Simulation summary

r2SCAN+rVV10 gives BaBi₄Mg₆ (space group I4/mmm) an electron occupation of the 5p subshell per barium atom of 6.0, a band center ε_5p − E_F of occupied Ba states of -14.86 eV, an electron occupation of the 6s subshell per bismuth atom of 1.9, a band center ε_6s − E_F of occupied Bi states of -11.74 eV, an electron occupation of the 6p subshell per bismuth atom of 4.8 and a band center ε_6p − E_F of occupied Bi states of -3.29 eV.
DFT (r2SCAN) predicts that GaO₁₂Rb₂Si₄Y (space group C2/c) has an electron occupation of the 4p subshell per gallium atom of 0.8, an occupied Ga 4p band center relative to the valence band maximum of -3.98 eV, an electron occupation of the 3p subshell per silicon atom of 0.9, an occupied Si 3p band center relative to the valence band maximum of -4.29 eV, an electron occupation of the 2p subshell per oxygen atom of 5.1 and an occupied O 2p band center relative to the valence band maximum of -2.47 eV.